formula; system; theory; remark; result
fully oxygen-covered TiN(111), with the O adatoms extending the N sublattice and a third of them carrying H; "surface Ti atom (bonded to 3 O, and to 2 F of the adsorbate; 1.0 Å above the adsorbate-free surface's top heavy atom) beside reacted F2 (split into 2 × F (on Ti)), adsorbed at a surface density of 1.08 × 10¹⁴ per cm²"; RPBE ΔSCF on r2SCAN+rVV10 geometries; "its lab check passed, but had no case like this; an idealized termination; other products may be lower"; titanium 2p3/2 core-electron binding energy shift (ΔCEBE) from the same level in the substrate 1.60 eV
TiO2(001) (anatase, hydroxylated, terminal OH at 4.7 nm⁻²); "surface Ti atom (bonded to 5 O, and to Cl of the adsorbate; 1.6 Å below the adsorbate-free surface's top heavy atom) beside the adsorbed product of the step O-H* + TiCl4 → O-TiCl3* + HCl, adsorbed at a surface density of 0.78 × 10¹⁴ per cm²"; HSE06 ΔSCF on r2SCAN+rVV10 geometries; "its lab check passed, but had no case like this; the real surface's full reconstruction is left out; the product may have lower forms; less sure for a transition metal in a compound"; titanium 2p3/2 core-electron binding energy shift (ΔCEBE) from the same level in the substrate -0.11 eV
clean C54 TiSi2(001) surface; "surface Ti atom (bonded to 8 Si, and to O of the adsorbate; level with the adsorbate-free surface's top heavy atom; one of 2 alike) beside intact adsorbed HCOOH, adsorbed at a surface density of 0.64 × 10¹⁴ per cm²"; RPBE ΔSCF on r2SCAN+rVV10 geometries; "its lab check passed, but had no case like this; the thin slab distorts; the surface is metastable, as it has a lower form"; titanium 2p3/2 core-electron binding energy shift (ΔCEBE) from the same level in the substrate 0.51 eV
a-Al2O3 with OH coverage of 7.2 nm⁻²; Ti atom (bonded to 4 Cl, and to 2 O of the surface) of intact adsorbed TiCl4, adsorbed at a surface density of 0.90 × 10¹⁴ per cm²; r2SCAN ΔSCF on r2SCAN+rVV10 geometries; "not checked against measurements; one small patch, and a learned potential made the glass; the surface is metastable, as it has a lower form; less sure, as electrons probably drifted into a level that the hole pulls down; less sure for a transition metal in a compound"; "Ti 2p3/2 XPS peak shift in binding energy, referenced to Ti with 4 bonded Cl neighbours in TiCl4 vapour -1.71 eV; final-state contribution to the Ti 2p3/2 core-level shift relative to Ti bonded to 4 Cl in gas-phase TiCl4 -1.30 eV"